Computed values

Within DFT (r2SCAN), the (10-1) surface of Ti3Nb2Mo [P21/m] is found to have a work function of 4.53 eV. The (10-12) surface of RhB [P63/mmc] was studied in RPBE, where its adsorption energy of whole H2O in RPBE equals -0.24 eV. Within DFT (r2SCAN), the (001) surface of Na2CaSnS4 [I-4] is found to have a surface energy of 0.49 J/m2. A neutral vacancy on the Se sublattice in Rb2Bi4Se7 [#11] was studied in DFT (r2SCAN), where its change of the net moment by a vacancy equals 0.00 μB. Tl2ZnSiTe4 [#121] was studied in r2SCAN+rVV10, where its net magnetic moment equals 0.00 μB/atom. Within DFT-PBEsol, the NaPt3B (10-13) surface [#191] is found to have a surface energy of 1.70 J/m2. the NbSn (101) surface [#62] was studied in DFT (r2SCAN), where its work function equals 4.55 eV. Within DFT (r2SCAN), YMnSi [P4/nmm] is found to have a formation energy of -0.67 eV/atom.